| Compound | Symmetry | System | Functional | Remark | Result |
|---|---|---|---|---|---|
| In-Zn-O in the amorphous phase (In:Zn at. ratio 1:2) | - | In atom (bonded to 5 O; 2.75 Å from the defect) at an O vacancy (charge +2; the missing O was bonded to 1 In and 3 Zn; nearest metals Zn at 2.5 Å, In at 2.8 Å, Zn at 2.9 Å, Zn at 3.0 Å and Zn at 3.1 Å) | r²SCAN | not checked against measurements; a learned potential made the glass; without the cell's charged background, about 0.2 eV higher per unit of positive charge; with the core hole its sign may differ | In 1s binding energy shift without final-state effects, relative to the In average in the defect-free film 0.27 eV; In 1s BE shift (initial state only, same atom, defective minus pristine) 0.34 eV |
| near-interfacial V_O defect containing 2 added H atoms, a-SiO2 on a-InGaZnO4 | - | 3.1 Å deep in a-InGaZnO4, measured from interface 2 | r²SCAN | one site in one model; a lower structure may be missing; the passivant doesn't stay bonded at the defect; an unsure charge correction; not checked against measurements | −ΔE for the capture of 2 free H atoms, EF at the VBM of a-InGaZnO4 8.67 eV; energy released on binding 2 free H atoms, for EF at mid-gap of amorphous InGaZnO4 7.16 eV |
| cubic InP | F-43m | substitutional Pt impurity at the In site (Pt_In), lowest formation energy configuration for each q | r²SCAN | the spin is unsure | lowest principal value of the elastic dipole tensor for q = -1, EF = E_VBM (positive = expansive) -8.3 eV; intermediate principal value of the elastic dipole tensor (positive = expansive) for charge state -1, Fermi level at the VBM -7.8 eV; elastic dipole tensor, max. principal value (q = -1, EF at VBM, > 0 for expansion) -1.9 eV |
| hydroxylated α-Al2O3(0001), with 5.1 terminal OH and 5.1 bridging OH per nm² | - | surface O atom (bonded to 2 H and Al; donating an H bond to Cl; level with the adsorbate-free surface's top heavy atom; one of 2 alike) beside reacted HCl (split into Cl (with no bond to the surface) and H (on O)), coverage 0.73 per nm² | r2SCAN+rVV10 | other products may be lower | minimum bond distance r_min(O–H) 0.97 Å; maximum O–H bond length 1.02 Å; interatomic distance between bonded O and Al atoms 1.85 Å; H···Cl hydrogen-bond length (as donor) 1.89 Å |
| amorphous indium gallium zinc oxide with an atomic ratio of In:Ga:Zn = 3:2:1 | - | In atom (bonded to 7 O; to 6 O without the defect; 1.92 Å from the defect) at an O vacancy with one H 6.8 Å away (charge +1; as H on metal; the missing O was bonded to 2 In, 1 Ga and 1 Zn; the metals nearest to the vacant site are Zn at 1.9 Å, In at 1.9 Å, Ga at 2.3 Å, In at 2.5 Å and In at 3.4 Å) | LAK on r2SCAN geometries | such values missed their lab check, which had only other elements; a learned potential made the glass; includes a lasting rearrangement of the glass | quadrupole coupling constant C_Q of ¹¹⁵In 101 MHz |
| amorphous In-Zn oxide (In:Zn = 1:3) | - | O atom (neighbours Zn at 2.06 Å (which has 3 O), In at 2.12 Å (5 O), In at 2.17 Å (5 O), In at 2.33 Å (6 O); 2.72 Å from the defect) at an O vacancy (charge 0; the missing O was bonded to 1 In and 3 Zn; nearest metals Zn at 1.6 Å, Zn at 1.8 Å, Zn at 1.8 Å, In at 2.6 Å and Zn at 3.1 Å) | LAK with a full core hole on r2SCAN geometries | such values missed their lab check; a learned potential made the glass | change in oxygen K-edge X-ray absorption onset energy from that of the same atom without the defect -0.40 eV; O K-edge absorption centroid shift relative to the same atom without the defect 0.01 eV |
| free-standing (011) slab of polar orthorhombic (Pca21) Hf0.5Zr0.5O2 with 4 cation layers | - | polar axis c, Hf and Zr in alternate planes, 1×2 cell, with 1 × (O²⁻ added on the positive face and O²⁻ taken off on the negative face) per 75 Å² cell, faces named by its polarization as cut | HSE06 on r2SCAN+rVV10 geometries | not checked against measurements; the film left that phase as it relaxed, and what it became depends on the search; the bare film is only metastable | E(film with charges on its faces) − E(bare film), per charge pair -2.787 eV |
| gaseous GaF2 | - | name: gallium difluoride | G0W0@ωB97X-D3(BJ)//ωB97X-D3(BJ) | not checked against measurements | vertical ionization energy from occupied level 7 (counted from the HOMO, degenerate levels as one) 17.3 eV; vertical ionization energy from occupied level 8 (counted from the HOMO, degenerate levels as one) 28.2 eV; vertical ionization energy from occupied level 9 (counted from the HOMO, degenerate levels as one) 28.5 eV; vertical ionization energy from occupied level 10 (counted from the HOMO, degenerate levels as one) 35.8 eV |
| amorphous Si3N4 with 4.3 F and 4.3 NH per nm² | - | etch step (*N)2SiF2 + ClF3(g) → (*N)SiF3 + *N(ClF2) (ClF3 breaking the Si-N back bond; once the site has reacted with 1 HF), at the Si that starts bonded to F at 1.58, F at 1.58, N at 1.72 and N at 1.74 Å, whose 1.72 Å bond breaks, 1.16 nm² cell | r2SCAN+rVV10 | not checked against measurements; one patch of a glass that a learned potential made; one site of one small amorphous model; the surface is metastable, as it has a lower form | E_ads = E(surface + reactant) − E(surface) − E(reactant) -0.66 eV; ΔE_rxn (separated reactants → product, best site found) -2.54 eV |
| α-cristobalite SiO2(101) with 4.9 single silanols per nm² | - | band of the Hf-O stretch of O bonded to Hf and Si (mixed with the symmetric Si-Cl stretch of Cl bonded to Si; skeletal bend at Si bonded to three Cl and O; one mode per cell) at the reacting site after the step Hf-O-H* + SiCl4 → Hf-O-SiCl3* + HCl (earlier: HfCl4 binds at O-H and loses Cl as HCl, then H2O replaces the grafted group's Cl with OH, releasing HCl (three times)), 1.6 nm² cell | PBEsol | not checked against measurements; another conformer than in r2SCAN+rVV10; a dipole slope is far from the other methods'; the product may have lower forms; rough, from few k-points | in-plane IR intensity per cell (x + y) 44 km/mol |
| hexagonal GaN | P6_3mc | cleavage fracture along a (10-10) sheet of H_i defects, hexagonal wurtzite, hydrogen sheet concentration 6.04 atoms per nm² or 1 for every primitive 2D cell, uncharged cell, split between atomic planes spaced 1.84 Å, each surface exposing both Ga and N | r²SCAN | - | cleavage stress σ at an opening of 0.25 Å (unrelaxed) 17.3 GPa; cleavage stress σ at an opening of 0.45 Å (unrelaxed) 20.2 GPa; cleavage stress σ at an opening of 0.65 Å (unrelaxed) 17.7 GPa; cleavage stress σ at an opening of 0.9 Å (unrelaxed) 10.7 GPa; cleavage stress σ at an opening of 1.4 Å (unrelaxed) 1.32 GPa; cleavage stress σ at an opening of 2.2 Å (unrelaxed) 0.48 GPa |
| reaction Rh(CH2CHCHCH2)(Cp)* → Rh(CH2CHCHCH)(Cp)* + H* on Rh(111) precovered with 1.9 (Cp) per nm² | - | in-plane cell area 1.57 nm² | harmonic transition-state theory on optB88-vdW//rev-vdW-DF2 | the same calculation in rev-vdW-DF2 missed its lab check on clean surfaces' barriers; an adsorbate's ring lies on the surface, and has nearly left its metal; an adsorbed state may be short-lived; may be too fast, as any rise to the separated fragments isn't counted | decadic logarithm of the forward rate coefficient in s⁻¹ at 200 °C 6.4; decadic logarithm of the forward rate coefficient in s⁻¹ at 300 °C 7.6; decadic logarithm of the forward rate coefficient in s⁻¹ at 400 °C 8.4 |